Calculated properties

trigonal CsScCdBr6(11-20) slab (P312, trigonal), 3.5 Å film by HSE06 → electron affinity 2.64 eV
monoclinic LuYO4(010) slab (Cm, monoclinic), 9.1 Å film by HSEsol+SOC → electron affinity 1.13 eV
orthorhombic BaCaCdAsBi(110) slab (Cmc2_1, orthorhombic), 8.9 Å film by SCAN+rVV10 → electron affinity 2.62 eV
CaAl2Te4, (100)-oriented film, about 12 Å thick (on the ordered crystal's own axes) by PBEsol → electron affinity 3.92 eV
rhombohedral KGdS2(11-20) slab (R-3m, rhombohedral), 6.1 Å film by r²SCAN → electron affinity 2.49 eV
CdBr2 (R-3m), sheet, 4 layers by r2SCAN+D3(BJ) → electron affinity 3.97 eV
C3NH5Br (P-1), sheet, 1 layer by HSE06+D3 → electron affinity 2.63 eV
tetragonal BaCaAsF(101) slab (P4/nmm, tetragonal), 8.4 Å film by HSE06 (remark: doubtful: the cells may differ in a second way, such as a distortion that only some of them made, so their differences needn't come from the stated change) → electron affinity 1.79 eV
monoclinic ordered CaS0.8Se0.2(110) slab (C2/m, monoclinic), 7.6 Å film by HSE06 → electron affinity 2.18 eV
Mg2MnI6, neutral Mn vacancy in a sheet, 36-atom cell by HISS → electron affinity 7.03 eV
monoclinic CaLaAgTe3(010) slab (P2_1/m, monoclinic), 4.3 Å film by r²SCAN → electron affinity 3.56 eV
monoclinic Na2Cu2ZrS4(001) slab (C2/m, monoclinic), 6.5 Å film by HSE12s → electron affinity 2.29 eV
monoclinic ordered BeHg0.5Zn1.5S3(100) slab (C2, monoclinic), 11.1 Å film by sX-LDA → electron affinity 3.78 eV
trigonal SrRu2O6(10-11) slab (P-31m, trigonal), 6.8 Å film by PBEsol → electron affinity 4.56 eV
YCuSTe (P21/c), (010) surface, 7.4 Å film by HSE06 → electron affinity 3.99 eV
Cd2HgTe3 (Imm2), (100) surface, 9.2 Å film by HSE12 → electron affinity 3.68 eV
rhombohedral ZnGa4As4S(11-20) slab (R3m, rhombohedral), 6.0 Å film by r²SCAN → electron affinity 4.66 eV
Cs2Ga2As2O, (110)-oriented film, about 8 Å thick (on the ordered crystal's own axes), with Rb for the outermost Cs by HSE06 → electron affinity 1.72 eV
Cu2SnCl6, 2D slab by PBEsol → electron affinity 5.22 eV
orthorhombic Cs2HgClBr3(100) slab (Immm, orthorhombic), 13.6 Å film by HISS+SOC → electron affinity 3.74 eV
rhombohedral CdInPS(11-20) slab (R3m, rhombohedral), 4.1 Å film by PBEsol → electron affinity 3.70 eV
orthorhombic SnTeS4 (Pmn2_1, orthorhombic), 2D slab, 1 layer by HSE06+D3(BJ) → electron affinity 4.90 eV
monoclinic PtSSe (Pm, monoclinic), 2D slab, 2 layers by HSE06+D3 → electron affinity 4.49 eV
trigonal LiGeBiTe3(11-20) slab (P3m1, trigonal), 8.5 Å film by LDA → electron affinity 4.01 eV
orthorhombic ZrTaN3(100) slab (Pnma, orthorhombic), 11.4 Å film by EV93 → electron affinity 4.41 eV
GaB3N3P (P3m1), (11-20) surface, 7.2 Å film by WC → electron affinity 3.97 eV
Hf2ZrS4Se2, vanadium-for-Zr substitution in a sheet, 1 in 4 by r2SCAN+rVV10 → electron affinity 6.03 eV
ordered AlP0.6As0.4, (010)-oriented film, about 8 Å thick ({110} on the underlying cubic axes), with N for the outermost As by HISS → electron affinity 3.60 eV
hexagonal platinum ditelluride (P6_3mc, hexagonal), 2D slab, 1 layer by HISS+SOC → electron affinity 3.99 eV
orthorhombic LiCaSb(001) slab (Pnma, orthorhombic), 8.2 Å film by HSE12 → electron affinity 1.70 eV
Cd2SPo (I-42d), (110) surface, 8.9 Å film by optB88-vdW → electron affinity 4.11 eV
Rb2SrSn2Se4 (C2/m), (010) surface, 4.2 Å film by r2SCAN+D3(BJ)-ATM → electron affinity 3.17 eV